Calculated properties

- beta-Si3N4 (P63/m), Hf on Si's site, charge -2: hybrid DFT (HSE06) (remark: its small supercell probably lowers the symmetry) Hf self-force constant along the softest principal axis 20.3 eV/Å², on-site force constant of Hf along the intermediate principal axis 39.3 eV/Å², maximum principal value of the onsite force-constant tensor Φii of the hafnium atom 39.9 eV/Å²